DFT results

regular Al–O bond, near-interface, Al<sub>2</sub>O<sub>3</sub> on In<sub>0.5</sub>Ga<sub>0.5</sub>As(001) with As termination, 1.0 Å into the amorphous Al2O3 from interface 1, the upper As-terminated (001) face of In0.5Ga0.5As against Al2O3, total charge 0, reaction: Al-O + NH3 → Al-NH2 + H-O / HISS (remark: one path at one site in one model; the bonds that change differ from those named; an end point may not be fully relaxed; the products have a lower arrangement; not checked against measurements) / final-state energy relative to the isolated neutral site and gas-phase NH<sub>3</sub>: 2.18 eV